First-principles data

DFT-r2SCAN gives magnesium ruthenium oxide (Mg₃RuO₅) [Cmcm, #63] a formation energy per atom of -2.27 eV/atom.

r2SCAN+rVV10 gives the Cs-Rb-Pb-Sn compound CsRbPbSn [C2/c, #15] a calculated electronic band gap of 0.77 eV.

DFT-r2SCAN predicts that zirconium molybdenum oxide (ZrMo₂O₆) [Pbcn, #60] has a volume per atom of 11.5 Å³ per atom.

DFT-r2SCAN predicts that Ca2LaTi2N5 [I4/mmm] has a calculated electronic band gap of 0.69 eV.

DFT-r2SCAN predicts that K₂Mg₂Al₂(OH)F₁₁ [P2₁2₁2₁, #19] has a theoretical density of 2.66 g/cm³, a formation energy with respect to competing phases of 26 meV per atom and an E_coh of 4.89 eV/atom.

DFT-PBEsol predicts that a (110) slab of vanadium tungsten carbide (V₃W₂C₃) [I4/mmm, #139] has an E_surf of 2.15 J/m2.

r2SCAN+U+rVV10 predicts that manganese palladium fluoride (MnPdF₄) [R3̄, #148] has a bulk modulus B of 116 GPa.

When Si0.5Ge0.5 (alloy, amorphous) is measured, the optical gap is 1.43 eV (film, hydrogenated a-Si,Ge:H, about 50 at.% Ge, magnetron sputtered, Tauc plot). DFT-r2SCAN gives GeSi [P3₁12, #151] (no spin) a calculated electronic band gap of 1.56 eV.